First-principles data

crystal & space group & case & functional & result \\
\hline
rock-salt CdO & - & -0.8% uniaxial strain along [110] & DFT (PBEsol) & energy relative to the unstrained cell 0.312 meV/atom; uniaxial stress, positive in tension -1.008 GPa \\
Ge$_3$Si$_3$Sn$_2$ & Cm & -1% uniaxial strain along [100] & GFN1-xTB (tight binding) & energy relative to the unstrained cell 0.794 meV/atom; uniaxial stress, positive in tension -1.030 GPa \\
ε-InSe & - & +1% biaxial strain in the (0001) plane & PBE+D3(BJ) & energy relative to the unstrained cell 1.066 meV/atom; mean in-plane stress, positive in tension 0.740 GPa \\
GeSi$_2$ & I-4m2 & +1% biaxial strain in the (001) plane & DFT (PBEsol) & energy relative to the unstrained cell 1.979 meV/atom; mean in-plane stress, positive in tension 1.509 GPa \\